First-principles data

otherwise adsorbate-free InP(110) surface, reaction Cl* + H* → HCl(g) (recombinative desorption) at two bonded surface atoms (In-Cl and P-H), 1.47 nm² cell; HSE06-D3(BJ)//r²SCAN+rVV10 (remark: not checked against measurements); E_rxn to fully separated products: 1.56 eV; E_rxn, adsorbed final state, no desorption: 1.18 eV; energy required to desorb the gaseous product: 0.38 eV
copper dialuminide (CuAl2) (space group I4/mcm), randomly distributed substitutional Zn on Al sites, 24.8 per 100 lattice sites, or 37% of the Al sites, atoms at rest, averaged over directions; r²SCAN + Kubo-Greenwood on PBEsol geometries; ρ_res: 10.7 uOhm cm; concentration-normalised residual resistivity of the defects: 0.43 μΩ cm per % of sites
Σ5 (210)[001] symmetric tilt grain boundary in L12 Al3Sc, pulled along its normal at 0 K with the lateral lattice held, 56-site bicrystal 4.1 Å across at its narrowest with boundaries 13 Å apart, 450 eV cutoff; r²SCAN; mean lateral stress at maximum σ_n, tensile stresses positive: 5.7 GPa; boundary shear stress at the highest normal stress: 0.0 GPa
amorphous In-Zn mixed oxide with a molar In-to-Zn ratio of 1:2, In atom (with a share of the trapped electrons; neighbours O at 2.09, 2.19, 2.23 and 2.26 Å; nearest metal Zn at 2.94 Å; 1.9 Å from the defect) at an O vacancy (charge 0; the missing O was bonded to 1 In and 2 Zn; nearest metals Zn at 1.6 Å, Zn at 1.6 Å, In at 1.9 Å, Zn at 3.3 Å and Zn at 3.4 Å); HSE06 ΔSCF on r²SCAN geometries (remark: not checked against measurements; a learned potential made the glass); In 3d core-level binding energy shift relative to the In average in the defect-free film: 0.09 eV
tungsten (W) (space group Im-3m), randomly distributed substitutional Ga on W sites, 12.0 per 100 lattice sites; GGA-PBEsol; typical spacing from one gallium atom to the closest other gallium atom: 2.98 angstrom; typical interatomic distance from gallium to the closest tungsten atom: 2.71 angstrom; typical spacing from one tungsten atom to the closest other tungsten atom: 2.68 angstrom
amorphous In-Zn mixed oxide with a molar In-to-Zn ratio of 1:5, Zn atom (bonded to 3 O; 3.02 Å from the defect) at an O vacancy with one H 3.5 Å away (charge -1; as H on metal; the missing O was bonded to 1 In and 3 Zn; the metals nearest to the vacant site are In at 1.6 Å, Zn at 1.9 Å, Zn at 2.6 Å, Zn at 2.6 Å and Zn at 3.0 Å); r²SCAN (remark: such values missed their lab check; a learned potential made the glass; metals trap two of the electrons, and in HSE06 such forms are almost never as stable as charge +1; includes a lasting rearrangement of the glass); C_Q (e²qQ/h) of ⁶⁷Zn: 52.5 MHz; asymmetry parameter η of the electric field gradient tensor: 0.23
H_i close to the Ge(001)–Al2O3 boundary, 0.9 Å into the amorphous Al2O3 from interface 1, the upper (001) face of Ge against Al2O3, bonded to 1 O at charge +1, bonded to 1 O at charge -1; HISS (remark: one site in one model; a metastable level in HSE06; includes a wider rearrangement of the stack; the H stays a proton, with its electrons on the stack's own atoms; the same calculation in HSE06 missed its lab check); Fermi energy relative to the Ge VBM at which charge states +1 and 0 are equally stable: 0.55 eV; Fermi energy relative to the Ge VBM at which charge states 0 and -1 are equally stable: 0.13 eV
GaAlAs2 (P-4m2) with Cd on 12.5% of the Al sites (1.4×10²¹ cm⁻³), ordered alloy, periodic array of neutral dopants, at the undoped r2SCAN lattice, no spin-orbit coupling; HSE06 on r²SCAN geometries (remark: this method missed its lab check); m*_opt along c (rigid-band model of the undoped host at the same hole density): 0.493 m₀; optical effective mass perpendicular to the c axis of the undoped host in the rigid-band approximation at the same hole concentration: 0.495 m₀
β-Si3N4(10-10) (NH2: 4.5 nm⁻², NH: 4.5 nm⁻²), band of the Hf-Cl stretch of Cl bonded to Hf (the lower in wavenumber of 2 such; one mode per cell) at the reacting site after the step N-H* + HfCl4 → N-HfCl3* + HCl, 1.3 nm² cell; r²SCAN+rVV10 (remark: the product may have lower forms; less sure, as it couples to atoms that were held); portion of the band attributable to the stated motion: 60 %
gaseous LaCl3(NMe3), name: trichloro(trimethylamine)lanthanum; r²SCAN-D4//ωB97X-D3(BJ) (remark: not checked against measurements); first vertical ionization energy: 9.52 eV; adiabatic ionization energy (AIE) with the cation as a loose complex of fragments: 8.21 eV; AEA: 0.62 eV; E(neutral) − E(anion) at the anion's equilibrium geometry: 1.24 eV
Ru(0001) surface with a monolayer of hydrogen adsorbed at fcc hollow sites, Hf atom (in C16H41HfN4, which has no bond to the surface; bonded to 4 N) of reacted Hf(NEt2)4 (turned into C16H41HfN4 (with H from the slab, with no bond to the surface)), coverage 0.63 per nm²; PBEsol ΔSCF on r²SCAN+rVV10 geometries (remark: not checked against measurements; other products may be lower; a charge-transfer final state, so the main line may lie higher; less sure for a transition metal in a compound); core-level Hf 4f7/2 binding-energy shift (relative to Hf bonded to 4 N in gaseous Hf(NEt2)4, after adding the adsorbate-free surface's work function): 0.99 eV
alpha-alumina (space group R-3c), Si_Al–La_Al, charge 0, spin 1/2, about C1 symmetry, nucleus: O with 1 Si at 1.71 Å, 2 Al at 1.83 to 1.93 Å and 1 La at 2.55 Å, 1.71 Å from the atom with the most spin; HSE (remark: this charge is never the stable one); ¹⁷O isotropic hyperfine coupling constant: -121 MHz; anisotropic ¹⁷O hyperfine coupling constant b (A∥ = a + 2b): -12.4 MHz; integrated spin magnetization in the atom's Voronoi volume: 0.083 electrons; s-orbital spin population in the atom's PAW sphere: 0.013 electrons; local p-channel spin population (PAW-sphere projection): 0.054 electrons